First-principles data

compound & space group & method & result \\
\hline
TiNbB2 & Amm2 & r2SCAN meta-GGA & phonon-limited resistivity at 300 K along the most conductive direction (r2SCAN) 7.37 μΩ·cm; ratio of the largest to the smallest principal resistivity calculated with r2SCAN 3.3; electrical resistivity due to phonon scattering at 77 K, calculated with Ziman's formula and the r2SCAN functional 0.68 μΩ·cm; temperature coefficient of the phonon-limited resistivity at 300 K 0.483 % per K; Drude momentum relaxation time at T = 300 K calculated with r²SCAN 15.9 fs; plasma energy ħω_p (r2SCAN) 4.77 eV \\
NbSe$_2$Br$_2$ & C2/m, #12 & r2SCAN meta-GGA & electronic dielectric permittivity ε$_{el}$ (r2SCAN meta-GGA) 6.08 \\
SnF$_3$ & Fm$\bar{3}$m, #225 & r2SCAN with independent particles and HSE06's gap & electronic contribution to the relative permittivity at the independent-particle level 2.39; reciprocal dispersive power 19.6; spread in the absorption edge across light polarizations 0.00 eV; abs. coeff. (589 nm) 0.00 per μm \\
lanthanum nickel carbide (LaNiC$_2$) & Amm2, #38 & GGA-PBEsol & ρ$_{el}$-ph (T = 300 K, lowest-resistivity direction) 62.11 μΩ·cm; ρ$_{max}$/ρ$_{min}$ over crystal directions 1.37; phonon contribution to the electrical resistivity at 77 K (Ziman formula) 7.74 μΩ·cm; temperature coefficient of the phonon-limited resistivity at 300 K 0.424 % per K; Drude relaxation time at 300 K 6.5 fs; DFT-PBEsol intraband plasma frequency 3.18 eV \\
ZrPbI$_6$ & R3, #146 & rev-vdW-DF2 & ΔH$_f$ -0.81 eV per atom \\
Hg4ZrCl5 & Amm2 & r2SCAN+D4 & atomic volume 30.7 Å3/atom \\
Cs2H6TeO6Cl2 & P21/c & HSE06 hybrid DFT & calculated VBM–CBM gap 5.21 eV \\
BiYCI$_2$ & P3m1, #156 & r2SCAN with spin-orbit coupling & signed inversion gap at the r2SCAN level (positive if normal, negative if inverted) 0.64 eV \\